First-principles data

Within optB86b-vdW, a two-dimensional crystal of Sn₃Se₃S (space group P2₁/m, monoclinic) (1 ML) is found to have an electron affinity (EA) of 4.71 eV.
A neutral Ca vacancy in a sheet of Ca2PbBr6 (27-atom cell) was studied in DFT (LDA), where its electron affinity (EA) equals 6.74 eV.